Simulation summary

Formula, Space group, Functional, Result
Hf2CTe, "P63/mmc, No. 194", "r2SCAN, intrinsic part, bands filled at 300 K", intrinsic spin Hall conductivity calculated with r²SCAN -485 ħ/e S/cm; r2SCAN spin Hall conductivity with spin polarization parallel to the spin current 66 ħ/e S/cm
IrTa9Sb2, "P42/mmc, No. 131", "r2SCAN, intrinsic part, bands filled at 300 K", intrinsic spin Hall conductivity calculated with r²SCAN -1071 ħ/e S/cm; r2SCAN spin Hall conductivity with spin polarization parallel to the spin current 219 ħ/e S/cm
Th3Ge2, "P4/mbm, No. 127", "r2SCAN, intrinsic part, bands filled at 300 K", intrinsic spin Hall conductivity calculated with r²SCAN -319 ħ/e S/cm; r2SCAN spin Hall conductivity with spin polarization parallel to the spin current 206 ħ/e S/cm
BiTe5, "Cmcm, No. 63", "r2SCAN, intrinsic part, bands filled at 300 K", intrinsic spin Hall conductivity calculated with r²SCAN 225 ħ/e S/cm; r2SCAN spin Hall conductivity with spin polarization parallel to the spin current 211 ħ/e S/cm
ScGeTe, P4/nmm, "r2SCAN, intrinsic part, bands filled at 300 K", intrinsic spin Hall conductivity calculated with r²SCAN 106 ħ/e S/cm; r2SCAN spin Hall conductivity with spin polarization parallel to the spin current 259 ħ/e S/cm
Au2Pd4Ag4Po4Te7, "C2/m, No. 12", "r2SCAN, intrinsic part, bands filled at 300 K", intrinsic spin Hall conductivity calculated with r²SCAN 750 ħ/e S/cm; r2SCAN spin Hall conductivity with spin polarization parallel to the spin current 336 ħ/e S/cm
BiTe2, "C2/m, No. 12", "r2SCAN, intrinsic part, bands filled at 300 K", intrinsic spin Hall conductivity calculated with r²SCAN 480 ħ/e S/cm; r2SCAN spin Hall conductivity with spin polarization parallel to the spin current 101 ħ/e S/cm
LaAu2Hg3, P6/mmm, "r2SCAN, intrinsic part, bands filled at 300 K", intrinsic spin Hall conductivity calculated with r²SCAN 389 ħ/e S/cm
BaBi7O, P-3m1, "r2SCAN, intrinsic part, bands filled at 300 K", intrinsic spin Hall conductivity calculated with r²SCAN 514 ħ/e S/cm; r2SCAN spin Hall conductivity with spin polarization parallel to the spin current 266 ħ/e S/cm
Tl2Pt3Sb, "P6/mmm, No. 191", "r2SCAN, intrinsic part, bands filled at 300 K", intrinsic spin Hall conductivity calculated with r²SCAN 918 ħ/e S/cm; r2SCAN spin Hall conductivity with spin polarization parallel to the spin current 229 ħ/e S/cm
Pd2W, "Immm, No. 71", "r2SCAN, intrinsic part, bands filled at 300 K", intrinsic spin Hall conductivity calculated with r²SCAN -177 ħ/e S/cm; r2SCAN spin Hall conductivity with spin polarization parallel to the spin current 124 ħ/e S/cm
Hf2CS MAX phase, "P63/mmc, No. 194", "r2SCAN, intrinsic part, bands filled at 300 K", intrinsic spin Hall conductivity calculated with r²SCAN -597 ħ/e S/cm; r2SCAN spin Hall conductivity with spin polarization parallel to the spin current 39 ħ/e S/cm